{"compound": "(010) ScO₂ surface", "space_group": "C2/m", "system": "5.0 Å thick film", "method": "r²SCAN", "ionization energy [eV]": 4.52}
{"compound": "(110) PbCO₂Cl surface", "space_group": "C2/m", "system": "4.1 Å thick film", "method": "HSE", "ionization energy [eV]": 7.68}
{"compound": "(110) Cd₂SSe surface", "space_group": "I4̄2d", "system": "8.4 Å thick film", "method": "r2SCAN+D4", "ionization energy [eV]": 6.12}
{"compound": "BaSnNb2O8", "space_group": "C2/m", "system": "(110) surface, 10.0 Å film", "method": "GGA-PBEsol", "ionization energy [eV]": 6.64}